{"formula": "Ti4TaPd3", "sg": "Pmmm", "xc": "r²SCAN", "field gradient Vzz (Ta) [×10²¹ V/m²]": 19.0, "field gradient's asymmetry (Ta)": 0.92, "quadrupole coupling size (Ta) [MHz]": 1456, "highest NQR line (Ta) [MHz]": 284}
{"formula": "Sc2MnGeC", "sg": "P4/mmm", "xc": "r²SCAN", "nearest neighbours (Mn–C) [Å]": 1.99, "nearest neighbours (Sc–C) [Å]": 2.24, "nearest neighbours (Sc–Ge) [Å]": 3.00}
{"formula": "K2 Pt1 S2", "sg": "Immm, no. 71", "xc": "HSE06", "computed least direct gap [eV]": 3.05, "computed band gap with spin-orbit coupling [eV]": 2.39, "computed least direct gap with spin-orbit coupling [eV]": 2.97}
{"formula": "Ba1 In6 Mg1", "sg": "P4/mmm, no. 123", "xc": "r²SCAN", "width of hyperbolic range [eV]": 0.00, "mean interband ε2 from 800 to 2500 nm": 39}